Simulation summary

When a near-interface V_C for SiO2 on polar-face 4H-SiC (model 3) (3.8 Å deep in 4H-SiC from interface 1, SiO2 on the (0001) Si face, 4-fold Si-coordinated site) is calculated with HISS (remark: one site in one model; the same calculation in HSE06 missed its lab check), the E(+2/+1) − EV in terms of the 4H-SiC valence band edge is 1.61 eV, the E(+1/0) − EV in terms of the 4H-SiC valence band edge is 1.78 eV, the E(0/-1) − EV in terms of the 4H-SiC valence band edge is 3.11 eV and the E(-1/-2) − EV in terms of the 4H-SiC valence band edge is 3.15 eV.
When O at an interstitial site near the interface between (0001)-oriented 4H-SiC and its Al2O3 overlayer (0.4 Å into the amorphous Al2O3 from interface 2, the C face, (000-1), of 4H-SiC against Al2O3, bonded to 1 C + 2 Si at charge +2, bonded to 1 Al + 1 C at charge -2) is calculated with HISS (remark: one site in one model; a metastable level in HSE06; includes a wider rearrangement of the stack; involves a charge that breaks a bond of the interface's own; not converged with the cell's size; the same calculation in HSE06 missed its lab check), the E(0/-1) − EV in terms of the 4H-SiC valence band edge is 2.28 eV and the E(-1/-2) − EV in terms of the 4H-SiC valence band edge is 0.52 eV.